{"compound": "ordered NaCd0.5Zn0.5P", "space_group": "#187", "method": "DFT-PBEsol", "lowest zone-center optical phonon frequency (negative if imaginary) [cm⁻¹]": -26.46}